Calculated properties

At the HSE06 on r²SCAN+rVV10 geometries level, a 5-layer stack of WSe2 in AbA BcB AbA BcB CaC stacking (atomic planes listed from the bottom, A/B/C for anions and a/b/c for cations) (remark: not checked against measurements) shows an average electrostatic potential at the atoms of layer 2 relative to those of layer 1 (layers numbered from the bottom) of -36.0 mV, an average electrostatic potential at the atoms of layer 3 relative to those of layer 2 (layers numbered from the bottom) of 44.0 mV, an average electrostatic potential at the atoms of layer 4 relative to those of layer 3 (layers numbered from the bottom) of -45.3 mV and an average electrostatic potential at the atoms of layer 5 relative to those of layer 4 (layers numbered from the bottom) of -52.1 mV.

At the optB86b-vdW level, a 3-layer stack of InSe in AbbA CaaC AbbA stacking (atomic planes listed from the bottom, A/B/C for anions and a/b/c for cations) (remark: not checked against measurements) shows an average electrostatic potential at the atoms of layer 2 relative to those of layer 1 (layers numbered from the bottom) of 28.1 mV and an average electrostatic potential at the atoms of layer 3 relative to those of layer 2 (layers numbered from the bottom) of -28.1 mV.

According to r²SCAN+rVV10, a 5-layer stack of MoS2 in AbA CaC BcB CaC AcA stacking (atomic planes listed from the bottom, A/B/C for anions and a/b/c for cations) (remark: not checked against measurements) has an average electrostatic potential at the atoms of layer 2 relative to those of layer 1 (layers numbered from the bottom) of 62.7 mV, an electron transfer into layer 2 from the underlying layer 1 of -1.79 ×10¹² cm⁻², an average electrostatic potential at the atoms of layer 3 relative to those of layer 2 (layers numbered from the bottom) of 55.9 mV, an electron transfer into layer 3 from the underlying layer 2 of -1.80 ×10¹² cm⁻², an average electrostatic potential at the atoms of layer 4 relative to those of layer 3 (layers numbered from the bottom) of -56.1 mV and an electron transfer into layer 4 from the underlying layer 3 of 1.80 ×10¹² cm⁻².

At the rev-vdW-DF2 with spin-orbit coupling level, a 5-layer stack of BN in Ab Ca Ab Bc Cb stacking (atomic planes listed from the bottom, A/B/C for anions and a/b/c for cations) (remark: not checked against measurements) shows an average electrostatic potential at the atoms of layer 2 relative to those of layer 1 (layers numbered from the bottom) of -102.9 mV, an average electrostatic potential at the atoms of layer 3 relative to those of layer 2 (layers numbered from the bottom) of 137.8 mV, an average electrostatic potential at the atoms of layer 4 relative to those of layer 3 (layers numbered from the bottom) of 138.1 mV and an average electrostatic potential at the atoms of layer 5 relative to those of layer 4 (layers numbered from the bottom) of -24.3 mV.

At the LDA level, a stack of 3 WS2 monolayers arranged AbA, BcB, CaC from bottom to top (atomic planes listed from the bottom, A/B/C for anions and a/b/c for cations) (remark: not checked against measurements) shows an average electrostatic potential at the atoms of layer 2 relative to those of layer 1 (layers numbered from the bottom) of -66.6 mV and an average electrostatic potential at the atoms of layer 3 relative to those of layer 2 (layers numbered from the bottom) of -90.9 mV.